Calculated properties

Calculations on gaseous Mg(vinyl)Cl (name: chloro(vinyl)magnesium) with binary-encounter-Bethe (BEB) theory on G0W0 levels//ωB97X-D3(BJ) (remark: not checked against measurements) yield an electron energy at the peak of the ionisation cross section of 64 eV. Calculations on Ir(CH2CHCH2)3(ads) → Ir(CH2CHCH2)2(CH2CHCH)(ads) + H(ads) on Ir(111) at a CH2CHCH2 precoverage of 1.9 nm⁻² (1.61 nm² cell) with rev-vdW-DF2 yield a carbon-hydrogen distance in the activated complex (bond being broken) of 1.45 Å, a modulus of the imaginary harmonic frequency of the transition structure on a rigid slab of 560 cm-1, a total net Bader charge of the adsorbed species in the TS geometry of -0.10 e and a ZPVE correction to the forward barrier height of -0.07 eV. With r²SCAN ΔSCF on r²SCAN+rVV10 geometries, we obtain for an N atom (in C2H6N; bonded to 2 C, and to Ge of the surface) of reacted Ta(NMe2)5 (split into C8H24N4Ta (on Ge) and C2H6N (on Ge)) on unpassivated germanium (100) in the p(2×2) tilted-dimer structure (coverage 0.78 per nm²) (remark: its lab check passed, but had no case like this; other products may be lower) a N 1s BE (vs. E_vac of the adsorbate-free surface, one-point calibration to experiment) of 402.53 eV. With LAK on r²SCAN geometries, we obtain for an H atom (neighbours In at 1.82 Å (which has 4 O); nearest O at 2.60 and 2.68 Å; H at 2.24 Å) at an O vacancy holding two H (charge 0; as two H on metals; the missing O was bonded to 2 In and 2 Ga; nearest metals Ga at 2.2 Å, In at 2.3 Å, In at 2.4 Å, Ga at 2.5 Å and In at 3.4 Å) in amorphous oxide with a metal composition of In:Ga:Zn = 2:3:1 (remark: such values missed their lab check, which had only other elements; a learned potential made the glass) a ²H quadrupole coupling C_Q (eQV_zz/h) of 0.049 MHz and an EFG asymmetry parameter η of 0.13. With r2SCAN, we obtain for germanium at the Σ3 (112)[1-10] symmetric tilt grain boundary in fcc rhodium (most stable site, one solute atom per 0.71 nm²) a shortest Ge-Rh distance from the solute of 2.55 Å, a net atomic charge of the Ge solute (Bader) of 0.46 e and a Voronoi cell volume of the Ge solute of 13.6 Å^3. Calculations on the H interstitial next to a N atom occupying a P lattice site (H_i–N_P) in GaP (charge 0, spin 1/2, about C3v symmetry, nucleus: H with 1 N at 1.04 Å, part of the defect, 2.12 Å from the atom with the most spin) with HSE06 yield a smallest-magnitude principal value of the ¹H hyperfine tensor of 17.1 MHz, a ¹H hyperfine parameter A_2 (principal values ordered by magnitude) of -57.1 MHz and a largest-magnitude eigenvalue of A(¹H) of -57.1 MHz. With rev-vdW-DF2, we obtain for the splitting of adsorbed SiBr2 into adsorbed SiBr and one bromine adatom on Si-terminated NbSi2(10-12) with silicon predeposited at an areal density of 15.6 atoms/nm² (1.53 nm² cell) (remark: not checked against measurements; the surface itself rearranges; an adsorbed state may be short-lived; the layer rearranges into a lower form than its reference; the layer has a lower arrangement that the search missed; the layer is metastable) a ΔE_rxn (species adsorbed separately) of -0.26 eV. With HSE06, we obtain for the N vacancy next to an In atom occupying a Ga lattice site (V_N–In_Ga) in GaN (charge +2, spin 1/2, about Cs symmetry, nucleus: Ga with 3 N at 1.88 Å, 3.38 Å from the atom with the most spin) (remark: the isotropic part lacks core polarization) an isotropic hf interaction constant a of ⁶⁹Ga of -43.8 MHz and an anisotropic part (A∥ − a_iso)/2 of the ⁶⁹Ga hyperfine interaction of 12.2 MHz. With CCSD(T)//ωB97X-D3(BJ), we obtain for the gas-phase dissociation Al(EtCp)Me → Al(EtCp) + CH3 (remark: not checked against measurements) a dissociation energy at 0 K of 1.01 eV. Calculations on the transition state of the gas-phase protolysis Cu(P(CH3)3)Cp + HI → Cu(P(CH3)3)I + CpH (singlet path) with ωB97X-D3(BJ) yield an unsigned imaginary frequency ν_i of 62 cm-1 and a net Hirshfeld charge on the first reactant moiety of 0.05 e. Calculations on the reaction CN* → C* + N* on Ru/Si-terminated CsCl-type RuSi(110) precovered with 14.4 Si per nm² (0.97 nm² cell) with r²SCAN+rVV10//rev-vdW-DF2 (remark: the same calculation in rev-vdW-DF2 missed its lab check on clean surfaces' barriers; the surface itself rearranges; only an estimate, as no saddle converged) yield a reverse activation barrier from the separately adsorbed products of 2.55 eV and a transition-state destabilisation relative to the clean surface, both energies referenced to the gas (positive = less stable) of -0.91 eV. With r2SCAN, we obtain for a Zn atom (bonded to 4 O at 1.95 to 2.16 Å) in amorphous In-Zn-O with In:Zn = 2:1 (defect-free, quenched sample 8) (remark: such values missed their lab check; a learned potential made the glass) a ⁶⁷Zn quadrupole coupling constant (C_Q) of -23.2 MHz and an EFG asymmetry parameter η of 0.04. With r2SCAN, we obtain for an extra S atom in amorphous Ta2N (mean over cells) (remark: not checked against measurements; a most stable site has a host atom moved to another place, and a lower one may have been missed; an unconverged hop may be higher; a learned potential made the glass) a zero-point energy correction to the activation energy for diffusion of 0.00 eV. Calculations on Ti on In's site at the In core of the 30° Shockley partial in InP (F-43m) (Burgers vector 1/6⟨112⟩, line along ⟨110⟩, glide plane (111), core structure: glide set, with its core atoms paired along the line, one defect per 16.7 Å of line) with r2SCAN (remark: this method missed its lab check in Si) yield a binding energy to the dislocation (positive = attractive) at a Fermi level 0.56 eV above the VBM of 0.50 eV and a binding energy to the dislocation (positive = attractive) at a Fermi level 1.01 eV above the VBM of 0.25 eV. Calculations on a Ge atom occupying a Ga lattice site next to a C atom occupying an O lattice site (Ge_Ga–C_O) in beta-Ga2O3 (No. 12) (charge 0, at a 3-fold site of O and a 4-fold site of Ga, C1 symmetry, local vibrational mode: the highest of 2, mainly a stretch of Ge-C) with PBEsol at r²SCAN's lattice (remark: its lab check passed, but had no case like this) yield a ν_harm of 885 cm-1. With optB88-vdW//rev-vdW-DF2, we obtain for the TiF4* → TiF3* + F* elementary reaction on Al-terminated Al3Ti ((110) facet) with an F precoverage of 15.0 per nm² (1.4 nm² cell) (remark: the same calculation in rev-vdW-DF2 missed its lab check on clean surfaces' barriers; the layer has a lower arrangement that the search missed; the surface itself rearranges; the layer rearranges into a higher form than its reference, and a lower one may exist; may include a further rebuilding of the surface; a lower path, on which other bonds change too, may exist; only an estimate, as no saddle converged) a transition-state energy referenced to the vapour-phase reactant of 1.88 eV. With transition-state theory on RPBE with r²SCAN+rVV10's prefactor, we obtain for a lead adatom on aluminum (100) (remark: the same calculation in r2SCAN+rVV10 missed its lab check on barriers) a hopping rate per path in the easiest direction at 25 °C of 26000 s⁻¹, a hopping rate per path in the easiest direction at 100 °C of 920000 s⁻¹, a hopping rate per path in the easiest direction at 250 °C of 5.5e+07 s⁻¹ and a hopping rate per path in the easiest direction at 400 °C of 5.3e+08 s⁻¹. Calculations on thermal ALD of Cu on Cu(111) with an Cu(hfac)2 half-cycle followed by a HCOOH half-cycle (doses: 10 Pa for 2 s then 100 Pa for 10 s, with 5 s purges, hfac: hexafluoroacetylacetonate) with a mean-field microkinetic model on r²SCAN+rVV10//rev-vdW-DF2 (worse than guessing on published processes) (remark: this model missed its lab check; the precursor already loosens a ligand as it lands; the model has no sink for the precursor's carbon, so any that stays limits growth; no sign that the precursor is stable; the window has gaps) yield a T_max of the ALD window (temperature scan from 50 to 400 °C) of 400 °C. Calculations on the gas-phase silylation Cu(iPr-amd) + SiH2Cl2 → Cu(SiHCl2) + HiPr-amd (HiPr-amd: N,N'-diisopropylacetamidine, iPr-amd: N,N'-diisopropylacetamidinate) with transition-state theory with Eckart tunneling on r²SCAN-D4//ωB97X-D3(BJ) (remark: not checked against measurements; overstated, as the saddle lies below the reactants; the pair may be trapped as a complex) yield a log10 of the high-pressure-limit rate constant (cm³ molecule⁻¹ s⁻¹) at 100 °C of -9.6, a log10 of the high-pressure-limit rate constant (cm³ molecule⁻¹ s⁻¹) at 200 °C of -9.6, a log10 of the high-pressure-limit rate constant (cm³ molecule⁻¹ s⁻¹) at 300 °C of -10.1 and a log10 of the high-pressure-limit rate constant (cm³ molecule⁻¹ s⁻¹) at 400 °C of -10.8. With r²SCAN molecular dynamics, we obtain for the recoil ejection of SiCl2 from the surface of p(2×2)-reconstructed Si(100) slab (initially adsorbate-free, tilted dimers) with Cl added at a surface density of 8.5 nm⁻² (kick along the outward normal to the group SiCl2 as a whole, which has 2 Si-Si bonds to the surface and whose Si lies 3.57 Å below the highest atom, 1.18 nm² cell at 0 K, one trajectory after a recoil of 6.226 eV) a SiCl2 kinetic energy perpendicular to the surface at 401.81 fs of 0.17 eV, a SiCl2 kinetic energy perpendicular to the surface at 489.25 fs of 0.17 eV and a SiCl2 kinetic energy perpendicular to the surface at 572.72 fs of 0.18 eV. With binary-encounter-Bethe (BEB) theory on G0W0 levels//ωB97X-D3(BJ), we obtain for gaseous WH2 (name: tungsten dihydride) (remark: not checked against measurements) a total ionization cross section at an incident electron energy of 10 eV of 0.561 Å², a total ionization cross section at an incident electron energy of 12 eV of 1.44 Å², a total ionization cross section at an incident electron energy of 15 eV of 3.05 Å², a total ionization cross section at an incident electron energy of 20 eV of 5.00 Å², a total ionization cross section at an incident electron energy of 30 eV of 7.00 Å² and a total ionization cross section at an incident electron energy of 50 eV of 7.99 Å². With r2SCAN, we obtain for the K interstitial (K_i) in Al3InAs4 (No. 215) (an ordered alloy) (remark: this charge state isn't settled) a nearest-neighbour distance d_NN of K (neighbour: As), charge -1 of 2.83 Å. With transition-state theory on r²SCAN+rVV10, we obtain for a Mg monomer on bare InAs(110) (remark: this method missed its lab check on barriers; the adatom is metastable, as it's lower once it enters or rearranges the surface) a hopping rate per path in the easiest direction at 25 °C of 8.7 s⁻¹, a hopping rate per path in the easiest direction at 100 °C of 2000 s⁻¹, a hopping rate per path in the easiest direction at 250 °C of 1e+06 s⁻¹ and a hopping rate per path in the easiest direction at 400 °C of 3.2e+07 s⁻¹. With rev-vdW-DF2//r²SCAN+rVV10, we obtain for the etch step F2(g) → F (on a further Ge and a further Si) + F (on the site's neighbour Si), with the surface's Ge-Si parted (the first reaction of F2 near the Ge-Si dimer bond of (*Ge)(*Si)(*SiF)GeF) on Si0.5Ge0.5(100)-(2×1), with one F on each dimer atom (at a site with one Ge that starts bonded to F at 1.75, Si at 2.40, Si at 2.47 and Ge at 2.44 Å, 1.22 nm² cell) (remark: not checked against measurements; one random arrangement of the alloy) an energy of adsorption before reaction (negative = favourable) of -0.15 eV and a product energy minus the sum of the isolated reactant energies of -6.39 eV.